DFT results

chalcopyrite MgSiAs2, temperature: 300 | HSE06 | BTE-calculated κ_latt in the direction of easiest heat flow at 300 K (DFT-HSE06) 19.98 W/mK | mean lattice contribution to the thermal conductivity at 300 K with all elements monoisotopic (Boltzmann equation, HSE06) 20.20 W/mK | τ_4ph⁻¹/τ_tot⁻¹ for heat-carrying phonons at T = 300 K (HSE06, Boltzmann equation) 10.8 % | Λ50 at 300 K (phonon BTE, HSE06) 228.5 nm | lattice thermal conductivity along the a axis at 300 K from the Boltzmann transport equation with HSE06 19.98 W/mK | lattice contribution to the thermal conductivity along b at 300 K (Boltzmann transport, HSE06 hybrid functional) 19.98 W/mK
Hf2(CN2)N2 in P-3m1, No. 164 | HSE06 | BTE-calculated κ_latt in the direction of easiest heat flow at 300 K (DFT-HSE06) 3.31 W/mK
Li4SrP2 in R-3m | HSE06 | BTE-calculated κ_latt in the direction of easiest heat flow at 300 K (DFT-HSE06) 4.34 W/mK
MgZnS2 in Pna21, temperature: 300 | HSE06 | BTE-calculated κ_latt in the direction of easiest heat flow at 300 K (DFT-HSE06) 13.65 W/mK | mean lattice contribution to the thermal conductivity at 300 K with all elements monoisotopic (Boltzmann equation, HSE06) 13.05 W/mK | τ_4ph⁻¹/τ_tot⁻¹ for heat-carrying phonons at T = 300 K (HSE06, Boltzmann equation) 8.0 % | Λ50 at 300 K (phonon BTE, HSE06) 169.4 nm | lattice thermal conductivity along the a axis at 300 K from the Boltzmann transport equation with HSE06 11.76 W/mK | lattice contribution to the thermal conductivity along b at 300 K (Boltzmann transport, HSE06 hybrid functional) 12.43 W/mK
wurtzite CdO in P63mc, No. 186 | HSE06 | BTE-calculated κ_latt in the direction of easiest heat flow at 300 K (DFT-HSE06) 24.52 W/mK
GaAl2N3 in Cm, No. 8, temperature: 300 | HSE06 | BTE-calculated κ_latt in the direction of easiest heat flow at 300 K (DFT-HSE06) 155.13 W/mK | mean lattice contribution to the thermal conductivity at 300 K with all elements monoisotopic (Boltzmann equation, HSE06) 134.64 W/mK | τ_4ph⁻¹/τ_tot⁻¹ for heat-carrying phonons at T = 300 K (HSE06, Boltzmann equation) 1.9 % | Λ50 at 300 K (phonon BTE, HSE06) 616.3 nm | lattice thermal conductivity along the a axis at 300 K from the Boltzmann transport equation with HSE06 110.46 W/mK | lattice contribution to the thermal conductivity along b at 300 K (Boltzmann transport, HSE06 hybrid functional) 155.13 W/mK
Zn2WO4(SeO3) in P21, No. 4, temperature: 300 | HSE06 | BTE-calculated κ_latt in the direction of easiest heat flow at 300 K (DFT-HSE06) 1.30 W/mK | mean lattice contribution to the thermal conductivity at 300 K with all elements monoisotopic (Boltzmann equation, HSE06) 0.99 W/mK | τ_4ph⁻¹/τ_tot⁻¹ for heat-carrying phonons at T = 300 K (HSE06, Boltzmann equation) 26.0 % | Λ50 at 300 K (phonon BTE, HSE06) 9.3 nm | lattice thermal conductivity along the a axis at 300 K from the Boltzmann transport equation with HSE06 1.26 W/mK | lattice contribution to the thermal conductivity along b at 300 K (Boltzmann transport, HSE06 hybrid functional) 0.88 W/mK
B-site ordered inverse spinel NiFe2O4 in P4122, No. 91, temperature: 300 | HSE06 (remark: without scattering by spins) | BTE-calculated κ_latt in the direction of easiest heat flow at 300 K (DFT-HSE06) 26.28 W/mK | mean lattice contribution to the thermal conductivity at 300 K with all elements monoisotopic (Boltzmann equation, HSE06) 25.31 W/mK | lattice thermal conductivity along the a axis at 300 K from the Boltzmann transport equation with HSE06 24.53 W/mK | lattice contribution to the thermal conductivity along b at 300 K (Boltzmann transport, HSE06 hybrid functional) 24.53 W/mK | lattice thermal cond. κ_latt ∥ c (T = 300 K, HSE06, Boltzmann eq.) 26.28 W/mK [observed: NiFe2O4 (inverse spinel, Fd-3m): thermal conductivity 3.8 W/(m K) (298 K, approximate value)]
Na2Sb4O11 in R-3c, temperature: 300 | HSE06 | BTE-calculated κ_latt in the direction of easiest heat flow at 300 K (DFT-HSE06) 4.97 W/mK | mean lattice contribution to the thermal conductivity at 300 K with all elements monoisotopic (Boltzmann equation, HSE06) 3.86 W/mK | τ_4ph⁻¹/τ_tot⁻¹ for heat-carrying phonons at T = 300 K (HSE06, Boltzmann equation) 12.5 % | Λ50 at 300 K (phonon BTE, HSE06) 37.7 nm | lattice thermal conductivity along the a axis at 300 K from the Boltzmann transport equation with HSE06 3.30 W/mK | lattice contribution to the thermal conductivity along b at 300 K (Boltzmann transport, HSE06 hybrid functional) 3.30 W/mK
ordered Mg0.25Hg0.25Zn0.5S in I-4, No. 82, temperature: 300 | HSE06 | BTE-calculated κ_latt in the direction of easiest heat flow at 300 K (DFT-HSE06) 4.51 W/mK | mean lattice contribution to the thermal conductivity at 300 K with all elements monoisotopic (Boltzmann equation, HSE06) 4.39 W/mK | τ_4ph⁻¹/τ_tot⁻¹ for heat-carrying phonons at T = 300 K (HSE06, Boltzmann equation) 20.0 % | Λ50 at 300 K (phonon BTE, HSE06) 183.0 nm | lattice thermal conductivity along the a axis at 300 K from the Boltzmann transport equation with HSE06 4.51 W/mK | lattice contribution to the thermal conductivity along b at 300 K (Boltzmann transport, HSE06 hybrid functional) 4.51 W/mK
Cd2HfO4 in C2/m, No. 12, temperature: 300 | HSE06 | BTE-calculated κ_latt in the direction of easiest heat flow at 300 K (DFT-HSE06) 9.77 W/mK | mean lattice contribution to the thermal conductivity at 300 K with all elements monoisotopic (Boltzmann equation, HSE06) 7.01 W/mK | τ_4ph⁻¹/τ_tot⁻¹ for heat-carrying phonons at T = 300 K (HSE06, Boltzmann equation) 12.5 % | Λ50 at 300 K (phonon BTE, HSE06) 22.3 nm | lattice thermal conductivity along the a axis at 300 K from the Boltzmann transport equation with HSE06 4.75 W/mK | lattice contribution to the thermal conductivity along b at 300 K (Boltzmann transport, HSE06 hybrid functional) 9.77 W/mK
Ca3AlN3 in P63/m, No. 176 | HSE06 | BTE-calculated κ_latt in the direction of easiest heat flow at 300 K (DFT-HSE06) 9.38 W/mK